Computed values

Compound; Space group; Functional; Remark; Energy of mixing from ZrFeNi4 and ZrFePd4 in the F-43m structure [meV/atom]
rhombohedral ZrFeNiPd3 intermetallic; R3m; DFT-PBEsol; doubtful: the cell and its end members may not have kept one structure; -1.209